F atom transfer from adsorbed SiCl2F to the Si-terminated Mo3Si(110) surface, leaving SiCl2*; rev-vdW-DF2 (remark: this method missed its lab check); ETS − EIS, with the adsorbed reactant as initial state 0.67 eV
m-Hf0.5Zr0.5O2 (110) slab in vacuum (P21/c, 8 cation layers), Hf and Zr planes interleaved one by one, at the film's relaxed in-plane lattice constants, as-cut reference areas, both faces bare; r2SCAN+rVV10 (remark: not checked against measurements); mean cation Bader charge QB in cation layer 1 from the surface, averaged over the upper and lower faces 2.59 e; mean cation Bader charge QB in cation layer 2 from the surface, averaged over the upper and lower faces 2.64 e; mean cation Bader charge QB in cation layer 3 from the surface, averaged over the upper and lower faces 2.66 e; mean cation Bader charge QB in cation layer 4 from the surface, averaged over the upper and lower faces 2.66 e